## ruthenium segregated at the Mo(110)∥Ti(0001) coincidence interface, 1 solute per 1.05 nm², 15:14 surface unit cell match, twist angle 0.4°, Ti strain 1.4% and -0.6%
RPBE results
remark: not checked against measurements; an idealized interface, with no sites tried inside the Ti; the partner has distorted; may depend strongly on the coverage
minimum segregation energy over all sites, relative to a substitutional site in bulk Mo (negative if bound): -2.18 eV

## alpha-aluminum(III) oxide, Si–Zn complex (Si_Al–Zn_Al), q = 0
DFT (r2SCAN) results
O Bader charge averaged over 3 atoms located 1.5 Å from the center of the defect: -1.64 e
O Bader charge averaged over 3 atoms located 2.7 Å from the center of the defect: -1.59 e
Al Bader charge averaged over 2 atoms located 2.8 Å from the center of the defect: 2.53 e
O Bader charge averaged over 3 atoms located 2.8 Å from the center of the defect: -1.67 e
Al Bader charge averaged over 3 atoms located 3.0 Å from the center of the defect: 2.52 e
O Bader charge averaged over 2 atoms located 4.6 Å from the center of the defect: -1.68 e

## amorphous multicomponent oxide with In, Ga and Zn cations in a mole ratio of 4:1:1, O atom (neighbours Zn at 2.00 Å (which has 4 O), In at 2.14 Å (6 O), In at 2.18 Å (6 O), In at 2.18 Å (5 O)), quenched structure 5, no defects, broadening of 1 eV, energy axis shifted so the ZnO peak matches experiment
r2SCAN with a full core hole results
remark: not checked against measurements; a learned potential made the glass
X-ray absorption cross-section σ at O K-edge peak 1 of 3: 0.81 Mb
O K-edge XAS peak cross-section (peak 2 of 3): 0.76 Mb
σ_abs at the 3rd of 3 O K-edge peaks: 0.80 Mb

## cubic Mo3Al [Pm-3n], Ta-for-Mo substitution (Ta_Mo)
DFT (r2SCAN) results
partial charge on tantalum from Bader analysis: 0.36 e
magnetic moment on the Ta atom: 0 μB
defect relaxation volume: 2.6 Å^3
minimum Ta-Mo distance: 2.51 Å
minimum Ta-Al distance: 2.78 Å

## amorphous ternary oxide containing indium and gallium in a mole ratio of 1 to 2, In atom (bonded to 5 O at 2.10 to 2.21 Å), sample 8, generated by quenching, no defect introduced
LAK on r2SCAN geometries results
remark: such values missed their lab check, which had only other elements; a learned potential made the glass
¹¹⁵In nuclear quadrupole coupling constant (C_Q): -188 MHz

## cubic zinc monoselenide, P-for-Se substitution (P_Se), q = -1
DFT (PBEsol) results
P self-force constant (same in all directions): 12.6 eV/Å²

## gaseous SnMe2Br2, name: dibromodimethyltin
binary-encounter-Bethe (BEB) theory on G0W0 levels//ωB97X-D3(BJ) results
remark: not checked against measurements
energy of the electron-impact ionisation cross-section maximum: 62 eV

## alpha-quartz SiO2 [P3221], C on O's site next to interstitial Cu, net spin 1 μB at charge 0 and 0 μB at charge -1, in a metastable form at charge 0
r2SCAN + one-dimensional multiphonon theory with HSE06 coupling results
remark: one vibration describes it poorly; other routes probably dominate; such values missed their lab check badly, and real capture can be far faster
direct nonradiative multiphonon electron capture cross section at T = 300 K, initial charge state 0: 3.9e-24 cm²

## a shorted capacitor of polar (Pca21) Hf0.5Zr0.5O2 (001) between O-ended IrO2(100) electrodes, 8 cation planes thick, ordered alloy, rutile IrO2 strained to fit the film, abrupt single-domain model, polarization counted from cubic fluorite, with 1/2 O removed and 1/2 F added for each outermost cation at its top interface
TASK on r2SCAN+rVV10 geometries results
remark: not checked against measurements; an electrode reconstructed
Φ_Bn(P↑) − Φ_Bn(P↓), averaged over both interfaces: 0.60 eV

## (2×2)-O/Ru(0001) (0.25 ML, hcp hollow), Cl atom (bonded to W, and to 2 Ru of the surface) of intact adsorbed WCl5, 0.99 nm⁻² coverage
r2SCAN ΔSCF on r2SCAN+rVV10 geometries results
remark: not checked against measurements
BE(Cl 2p3/2) + Φ(adsorbate-free surface) − BE(Cl 2p3/2, Cl bonded to H in HCl gas): -3.29 eV
Cl 2p3/2 BE shift, initial-state part (adsorbate-free surface WF added, reference: Cl bonded to H in gas-phase HCl): 1.21 eV
Cl 2p3/2 BE shift due to final-state effects, referenced to Cl bound to H in HCl vapor (WF of the adsorbate-free surface added to the BE): -4.50 eV

## wurtzite gallium mononitride, Mn–vacancy complex (Mn_Ga–V_Ga), net charge 0, electron spin 5/2, roughly Cs local symmetry
DD-PBE0 on HSE06 geometries results
remark: may be spin-contaminated
sum of Ga atomic spin populations: 0.09 electrons
sum of Mn atomic spin populations: 3.05 electrons
sum of N atomic spin populations: 1.86 electrons

## Si(111), with one CH3 on each top Si atom, etch step (*Si)3Si(CH3) + HCl(g) → (*Si)3SiCl + CH4(g) (HCl replacing CH3), 1.15 nm² cell
RPBE//r2SCAN+rVV10 results
remark: r2SCAN+rVV10 missed its lab check on barriers; a lower path may exist
E_act (adsorbed reactants → TS): 2.77 eV
ΔE‡ measured from the separated reactants: 2.80 eV
activation energy of the reverse reaction starting from the adsorbed products: 4.06 eV
overall activation barrier including desorption (largest uphill energy difference from any state to a later one): 2.80 eV